crystal & space group & case & theory & remark & result \\
\hline
As dangling bond (backed by two Ga and one As) with added NH2 near the interface of Al2O3 on As-terminated GaAs(001) & - & depth 1.2 Å in GaAs from interface 2, between its lower As-terminated (001) face and Al$_{2}$O$_{3}$ & DFT (r2SCAN) & one site in one model; the passivant also bonds to other atoms; this method missed its lab check & N-H bond length (charge state 0) 1.020 Å; harmonic N-H stretch wavenumber (charge state 0) 3387 cm-1; anharmonic N-H stretch wavenumber (charge state 0) 3212 cm-1; harmonic N-D stretch wavenumber (charge state 0) 2475 cm-1; anharmonic N-D stretch wavenumber (charge state 0) 2381 cm-1 \\
NH$_{4}$⁺-assisted Si–Ge cleavage by aqueous HF$_{2}$⁻ in the Si(OH)$_{3}$-GeH$_{3}$ model of SiGe & - & 1 M pre-complexed etchant, +3 explicit H2O, associative route & PBE0-D3(BJ)/SMD//B3LYP-D4 & this method missed its lab check & Gibbs energy of the product complex relative to the separated reactants (25 °C) -80.6 kJ/mol \\
wurtzite AlN with Zn on 8.33% of the cation sites and Ti on 8.33% of the cation sites & - & (0001) film at +1% biaxial strain, one quasi-random Al40Zn4Ti4N48 cell, lowest unconstrained path found for polarization reversal in 48 formula units & HSE06 on r²SCAN+rVV10 geometries & not checked against measurements & switching barrier 74.1 meV per formula unit \\
amorphous InGaZnO_x (In/Ga/Zn molar ratio 3/1/1) & - & O atom (bonded to 2 In and 2 Ga; 3.68 Å from the defect) at interstitial H (charge +1; as a hydroxyl; nearest metals Ga at 2.4 Å, In at 2.6 Å, In at 2.7 Å, Zn at 2.8 Å and In at 3.0 Å) & DFT (r2SCAN) & not checked against measurements; a learned potential made the glass; without the cell's charged background, about 0.2 eV higher per unit of positive charge; with the core hole its sign may differ & initial-state O 1s binding-energy shift (relative to its element's mean in the defect-free film) -0.35 eV; initial-state O 1s binding-energy shift (relative to the same atom without the defect) 0.02 eV \\
SiH$_{3}$CH$_{3}$* → SiH$_{2}$CH$_{3}$* + H* reaction on dmap-precovered (1.9 dmap/nm²) NiSi(111) with Ni/Si termination & - & 1.54 nm² cell, dmap: 1-dimethylamino-2-propoxide & rev-vdW-DF2 & not checked against measurements; an adsorbed state may be short-lived; the layer rearranges into a lower form than its reference; the layer has a lower arrangement that the search missed & reaction energy (each species adsorbed separately) -1.19 eV \\
Ru(0001) with no preadsorbed species & - & band of the skeletal bend at C bonded to O and W (mixed with the skeletal bend at W bonded to four C and four Ru; the lower in wavenumber of 2 such; 2 modes per cell) at the reacting site after the step W(CO)5* → W(CO)4* + CO* (earlier: W(CO)6 dissociates at its bond to CO), 1.0 nm² supercell & r²SCAN+rVV10 & such values missed their lab check in r2SCAN+rVV10; the product may have lower forms & harmonic wavenumber of the band's lowest mode 367 cm-1; harmonic wavenumber of the band's highest mode 394 cm-1 \\
amorphous Ga-Zn oxide (Ga:Zn = 2:1) & - & O atom (bonded to 2 Ga and 2 Zn; 2.57 Å from the defect) at an O vacancy (charge 0; the missing O was bonded to 2 Ga and 1 Zn; nearest metals Zn at 1.3 Å, Ga at 1.6 Å, Ga at 2.8 Å, Ga at 3.2 Å and Ga at 3.5 Å) & HSE06 on r²SCAN geometries & such values missed their lab check; a learned potential made the glass; includes a lasting rearrangement of the glass & quadrupole coupling C_Q of ¹⁷O 2.43 MHz \\
wurtzite AlN & P63mc & Sc on Al's site next to interstitial H, net spin 0 μB at charge +1 and 1 μB at charge 0, in a metastable form at charge 0 & HISS & one charge is never the lowest (negative U); the carrier changes its orbital on the way; such barriers missed their lab check, and real ones can be far lower & Marcus capture barrier (electron capture at charge +1) 0.01 eV \\
the gas-phase protolysis B(CH3)3 + CH3C(O)OH → B(CH3)2(OC(CH3)(O)) + CH4 & - & - & transition-state theory with Eckart tunneling on r²SCAN-D4//ωB97X-D3(BJ) & the same calculation in ωB97M-V missed its lab check on rates & log10 of the rate constant in cm³ molecule⁻¹ s⁻¹ (100 °C, high-pressure limit) -17.7; log10 of the rate constant in cm³ molecule⁻¹ s⁻¹ (200 °C, high-pressure limit) -17.2; log10 of the rate constant in cm³ molecule⁻¹ s⁻¹ (300 °C, high-pressure limit) -16.9; log10 of the rate constant in cm³ molecule⁻¹ s⁻¹ (400 °C, high-pressure limit) -16.6 \\
gaseous TiClBr & - & name: bromochlorotitanium & CCSD(T)//ωB97X-D3(BJ) & not checked against measurements; this method's vertical and adiabatic electronic energies are in an impossible order, so at least one is poor & vertical electron affinity 1.37 eV \\
CH$_{3}$CH$_{2}$OH on the (110) surface of molybdenum precovered with 10.7 CO species per nm² & - & 1.12 nm² surface supercell & optB88-vdW//rev-vdW-DF2 & the same calculation in rev-vdW-DF2 missed its lab check on clean surfaces & adsorption energy (negative if bound) -0.46 eV; change in adsorption energy from the clean surface (positive if weaker) 0.50 eV \\
amorphous In-Ga oxide (In:Ga = 1:1) & - & Ga atom (bonded to 4 O; 2.56 Å from the defect) at interstitial H (charge -1; as a hydroxyl; nearest metals Ga at 2.3 Å, Ga at 2.6 Å, In at 2.6 Å, Ga at 2.7 Å and In at 2.7 Å) & DFT (r2SCAN) & not checked against measurements; a learned potential made the glass; metals trap two of the electrons, and in HSE06 such forms are almost never as stable as charge +1; includes a lasting rearrangement of the glass; without the cell's charged background, about 0.2 eV higher per unit of positive charge; with the core hole its sign may differ & initial-state Ga 1s binding-energy shift (relative to its element's mean in the defect-free film) -0.04 eV; initial-state Ga 1s binding-energy shift (relative to the same atom without the defect) 0.05 eV \\
amorphous In-Ga mixed oxide with a molar In-to-Ga ratio of 1:2 & - & Ga atom (bonded to 6 O; 3.80 Å from the defect) at interstitial H (charge -1; as a hydroxyl; nearest metals Ga at 2.3 Å, Ga at 2.5 Å, Ga at 2.5 Å, Ga at 2.6 Å and In at 3.0 Å) & HSE06 on r²SCAN geometries & such values missed their lab check; a learned potential made the glass; metals trap two of the electrons, and in HSE06 such forms are almost never as stable as charge +1; includes a lasting rearrangement of the glass & quadrupole coupling C_Q of ⁷¹Ga -11.4 MHz \\
the gas-phase addition W((CH3)3CN)2(N(CH3)2)2 + SiH2Cl2 → W(SiH2ClNC(CH3)3)((CH3)3CN)(N(CH3)2)2Cl & - & - & ωB97X-D3(BJ) & - & activation entropy at 298 K and 1 bar (from separated reactants, singlet path) -224.4 J/(mol K); zero-point contribution to the activation enthalpy (from separated reactants, singlet path) 11.8 kJ/mol \\
GeS$_{2}$ (amorphous) & - & one HCl molecule, at the migration bottleneck of one glass model, centred 2.56 Å from the nearest atom before gas insertion, tightest contact 1.97 Å from guest H to host S & r²SCAN+rVV10 & not checked against measurements; a learned potential made the glass; for the intact gas, which may also react with the glass & barrier to permeation (highest point of the easiest path through the glass, relative to the free gas) 0.58 eV; barrier to diffusion (highest point of the easiest path through the glass, relative to the lowest site) 1.03 eV; zero-point correction to the barrier to permeation 0.04 eV \\
amorphous In-Zn mixed oxide with a molar In-to-Zn ratio of 1:3 & - & Zn atom (neighbours O at 1.92, 1.93, 1.98 and 2.08 Å; nearest metal In at 2.90 Å; 2.21 Å from the defect) at an O vacancy (charge +2; the missing O was bonded to 1 In and 2 Zn; nearest metals Zn at 2.2 Å, In at 2.2 Å, Zn at 2.2 Å, Zn at 2.5 Å and Zn at 2.8 Å) & LAK ΔSCF on r²SCAN geometries & not checked against measurements; a learned potential made the glass; without the cell's charged background, about 0.2 eV higher per unit of positive charge & core-level Zn 2p binding-energy shift (relative to its element's mean in the defect-free film) 0.07 eV \\
amorphous InGaZnO_x (In/Ga/Zn molar ratio 1/3/2) & - & O atom (of a hydroxyl; neighbours Zn at 2.04 Å (which has 4 O), Ga at 2.13 Å (6 O), In at 2.47 Å (5 O); H at 0.971 Å; 0.97 Å from the defect) at interstitial H (charge -1; as a hydroxyl; nearest metals Zn at 2.4 Å, Ga at 2.4 Å, In at 2.7 Å, Zn at 2.8 Å and Zn at 2.8 Å) & HSE06 on r²SCAN geometries & such values missed their lab check; a learned potential made the glass; metals trap two of the electrons, and in HSE06 such forms are almost never as stable as charge +1 & quadrupole coupling C_Q of ¹⁷O -6.62 MHz; field-gradient asymmetry η 0.50 \\
gaseous C24H43O5Sb (SMILES CC[O][Sb]12([O]C(C(C)(C)C)=CC(C(C)(C)C)=[O+]1)[O]C(C(C)(C)C)=C[C-](C(C)(C)C)[O]2) & - & from the crystal, s.g. C2/c, 4 f.u./primitive cell, disorder removed (ordered model) & rev-vdW-DF2 & - & dipole moment 2.00 D; mean Sb-O bond length 2.194 Å \\
protolytic elimination of HCl from RuClF(CO)3 + HF to form RuF2(CO)3 in the gas phase & - & - & collision-limit rate theory on ωB97M-V//ωB97X-D3(BJ) & this method missed its lab check on rates; no saddle was found, and the real rate may be far lower & log10 of an upper bound on the reaction probability per collision (100 °C, high-pressure limit) -7.6; log10 of an upper bound on the reaction probability per collision (200 °C, high-pressure limit) -6.0; log10 of an upper bound on the reaction probability per collision (300 °C, high-pressure limit) -5.0; log10 of an upper bound on the reaction probability per collision (400 °C, high-pressure limit) -4.3 \\
α-aluminium oxide & R$\bar{3}$c & vacancy-hafnium pair (V$_{\mathrm{O}}$–Hf$_{\mathrm{Al}}$), charge -1, spin 1, about C1 symmetry, nucleus: Al with 5 O at 1.83 to 2.07 Å, 2.65 Å from the atom with the most spin, mean of 2 alike & PBEsol on HSE06 geometries & the ground state is unsure & quadrupole coupling eQVzz/h of ²⁷Al -8.39 MHz; net spin on the atom (in its Voronoi cell) 0.191 electrons \\
fourth transition state in the aqueous cleavage of the Si-Si bond of SiH(SiH3)2-SiH3 (a cluster model of silicon) by F⁻ & - & 4 further explicit waters, etchant at 1 mol/L, associative path; at this point: H transfer & B3LYP-D4/C-PCM & - & Si-Si distance (bond to the leaving group) 4.231 Å; magnitude of the imaginary frequency 908 cm-1 \\
tin at the Σ3 (111) coherent twin boundary with a [1$\bar{1}$0] tilt axis in fcc iridium & - & GB solute coverage = 1.3 atoms nm⁻² & DFT (r2SCAN) & this method missed its lab check & segregation energy from its most stable site in bulk Ir (negative if bound) (most stable site) -0.10 eV \\
reaction of SiF$_{3}$(CH$_{2}$NH$_{2}$) with H$_{2}$O in water to give CH$_{3}$(NH$_{2}$) and SiF$_{3}$(OH) & - & non-ionized species at 1 mol·L⁻¹ in pure water, solvent not modeled explicitly & PBE0-D3(BJ)/SMD//B3LYP-D4 & checked against only a few measurements & Gibbs energy of reaction at 25 °C -99.7 kJ/mol \\
titanium diboride & P6/mmm & one N atom captured by the Ti monovacancy & RPBE on rescaled r²SCAN geometries & not checked against measurements & log10 of the vacancies per host atom needed to trap half of the N (100 °C) -27.1; log10 of the vacancies per host atom needed to trap half of the N (400 °C) -15.2; log10 of the vacancies per host atom needed to trap half of the N (800 °C) -9.8 \\
gas-phase reaction Ta(CH$_{3}$)$_{3}$Cl$_{2}$ + HI → Ta(CH$_{3}$)$_{2}$Cl$_{2}$I + CH$_{4}$ & - & - & CCSD(T)//ωB97X-D3(BJ) & the same calculation in ωB97M-V missed its lab check on activation energies; its basis overbinds saddles with such heavy atoms, so the barrier is probably too low & activation enthalpy at 298 K (from separated reactants, singlet path) 23.1 kJ/mol \\
wurtzite Al$_{0.75}$Y$_{0.25}$N(0001) capacitor with short-circuited W(110) electrodes & - & 8 cation layers, ordered zigzag-chain alloy, bcc W electrodes lattice-matched to the film, monodomain & PBEsol with a finer k-mesh on r²SCAN+rVV10 geometries & the same calculation in HSE06 missed its lab check; the electrode is strained by up to 5.4%; an interface reacted & electron barrier (interface that the polarization points away from) 0.49 eV; electron barrier (interface that the polarization points toward) 1.27 eV; hole barrier (interface that the polarization points away from) 2.25 eV; hole barrier (interface that the polarization points toward) 1.46 eV \\
periclase (magnesium monoxide) & - & lithium-lithium pair (Li$_{\mathrm{Mg}}$–Li$_{\mathrm{Mg}}$), charge -1, spin 1/2, about C2v symmetry, nucleus: Mg with 6 O at 2.06 to 2.14 Å, 4.78 Å from the atom with the most spin, mean of 2 alike & DD-PBE0 on HSE06 geometries & HSE06, which gave the structure, may spread the hole too far & quadrupole coupling eQVzz/h of ²⁵Mg -1.73 MHz; net spin on the atom (in its Voronoi cell) 0.000 electrons \\
cubic Y2O3 & Ia-3 & Ge on Y's site next to interstitial O, charge 0, spin 1/2, on the Y site with 6 O at a mean 2.28 Å, about C1 symmetry, nucleus: Y with 7 O at 2.18 to 2.61 Å, 2.18 Å from the atom with the most spin & DD-PBE0 on HSE06 geometries & this charge is never the stable one & net spin on the atom (in its Voronoi cell) -0.008 electrons \\
In_i near the a-Al$_{2}$O$_{3}$/a-InGaZn$_{4}$O$_{7}$ interface & - & depth 1.6 Å in amorphous InGaZn$_{4}$O$_{7}$ measured from interface 2, bonds to 5 O in the +3 charge state and to 4 O and 1 Zn in the +1 state & HISS & one site in one model; the glass itself may hold the carrier; includes a wider rearrangement of the stack; the defect moves or rebonds away from this site; not converged with the cell's size; its depth differs with its charge; the same calculation in HSE06 missed its lab check & transition level above valence band of amorphous InGaZn4O7 (+3/+1) 3.06 eV \\
near-interface N dangling bond back-bonded to two Ga and one Al for SiO$_{2}$ on polar Al$_{0.25}$Ga$_{0.75}$N faces & - & 0.8 Å into the Al0.25Ga0.75N from interface 2, the N face, (000-1), of Al0.25Ga0.75N against SiO2, total charge 0, reaction: N-H + H′2 → N-H′ + HH′ & r²SCAN + harmonic transition-state theory & one path at one site in one model; only H's modes are counted; no tunnelling; not checked against measurements & kinetic isotope effect on the forward rate, hydrogen over deuterium (at 125 °C) 2.4; kinetic isotope effect on the forward rate, hydrogen over deuterium (at 400 °C) 2.3; kinetic isotope effect on the reverse rate, hydrogen over deuterium (at 125 °C) 2.4; kinetic isotope effect on the reverse rate, hydrogen over deuterium (at 400 °C) 2.3 \\
wurtzite zinc monoxide & - & vacancy-gallium pair (V$_{\mathrm{O}}$–Ga$_{\mathrm{Zn}}$), overall spin moment 1 μB when the defect charge is +2, 0 μB when it is +1 & DD-r²SCAN & one charge is never the lowest (negative U); the pair isn't bound at some charges & transition level above valence band (+2/+1) 1.40 eV; transition level below conduction band (+2/+1) 1.95 eV \\
the third transition state in the aqueous cleavage of the Si-Si bond of Si(SiH3)2F-SiH3 (a cluster model of silicon) by NH2O⁻ & - & 3 further explicit waters, etchant at 1 mol/L, associative path; at this point: Si-Si breaks & B3LYP-D4/C-PCM & - & Si-Si distance (bond to the leaving group) 3.024 Å; magnitude of the imaginary frequency 91 cm-1 \\